DFT results

Compound; Space group; Case; Functional; Magnetization M [μ_B/atom]
CrGaF6; R-3, #148; at the lattice parameters of CrAlF6; LDA+U; 0.38
Ti8MoWCo6; I4/mmm, #139; at the lattice parameters of Ti8MoWRh6; DFT (PBEsol); 0.10